Computed values

[HISS] Ga4SeS3 (Cm, no. 8) (remark: doubtful: it includes the strain energy of another functional's geometry): mixing energy relative to GaSe and GaS in the R3m structure = 5.892 meV atom⁻¹